| Formula | Space group | Functional | Result |
|---|---|---|---|
| D022 TaPt3 | - | r2SCAN meta-GGA | α²F-weighted log-average phonon energy from r2SCAN 13.7 meV; λ × mean-squared phonon energy 49 meV² |
| TaNb3C4 | Pm-3m | r2SCAN meta-GGA | α²F-weighted log-average phonon energy from r2SCAN 23.7 meV; clean-limit London penetration depth 36 nm; ξ_0 (clean limit, r2SCAN) 37 nm; Fermi-surface variation of the superconducting energy gap Δ calculated with r2SCAN 27 %; twice the first moment of the Eliashberg function α²F(ω) in r2SCAN 1324 meV² |
| LaZnSi | P-6m2 | r2SCAN meta-GGA | α²F-weighted log-average phonon energy from r2SCAN 12.4 meV; clean-limit London penetration depth (r2SCAN) 73 nm; ξ_0 (clean limit, r2SCAN) 155 nm; Fermi-surface variation of the superconducting energy gap Δ calculated with r2SCAN 35 %; twice the first moment of the Eliashberg function α²F(ω) in r2SCAN 152 meV² |
| rock-salt tin arsenide | - | r2SCAN meta-GGA | α²F-weighted log-average phonon energy from r2SCAN 13.6 meV; clean-limit London penetration depth (r2SCAN) 28 nm; ξ_0 (clean limit, r2SCAN) 827 nm; Fermi-surface variation of the superconducting energy gap Δ calculated with r2SCAN 27 %; twice the first moment of the Eliashberg function α²F(ω) in r2SCAN 115 meV²; pair-breaking current density in the absence of defects 16 MA/cm² |
| ErGa3 | Pm-3m | r2SCAN meta-GGA | α²F-weighted log-average phonon energy from r2SCAN 12.3 meV; clean-limit London penetration depth (r2SCAN) 35 nm; ξ_0 (clean limit, r2SCAN) 240 nm; Fermi-surface variation of the superconducting energy gap Δ calculated with r2SCAN 27 %; twice the first moment of the Eliashberg function α²F(ω) in r2SCAN 138 meV²; pair-breaking current density in the absence of defects 35 MA/cm² |
| PdPb3Bi2 | P4/nmm | r2SCAN meta-GGA | α²F-weighted log-average phonon energy from r2SCAN 4.2 meV; clean-limit London penetration depth (r2SCAN) 51 nm; ξ_0 (clean limit, r2SCAN) 60 nm; Fermi-surface variation of the superconducting energy gap Δ calculated with r2SCAN 28 %; twice the first moment of the Eliashberg function α²F(ω) in r2SCAN 48 meV² |
| Sc2ReTc3 | P63/mmc | r2SCAN meta-GGA | α²F-weighted log-average phonon energy from r2SCAN 14.2 meV; clean-limit London penetration depth (r2SCAN) 64 nm; clean-limit coherence length 17 nm; Fermi-surface variation of the superconducting energy gap Δ calculated with r2SCAN 57 %; twice the first moment of the Eliashberg function α²F(ω) in r2SCAN 350 meV² |
| Zr5SnTe2 | I4/mcm | r2SCAN meta-GGA | α²F-weighted log-average phonon energy from r2SCAN 10.4 meV; clean-limit London penetration depth (r2SCAN) 101 nm; ξ_0 (clean limit, r2SCAN) 19 nm; Fermi-surface variation of the superconducting energy gap Δ calculated with r2SCAN 35 %; twice the first moment of the Eliashberg function α²F(ω) in r2SCAN 198 meV²; thermodynamic critical field H_c at 0 K 125 mT |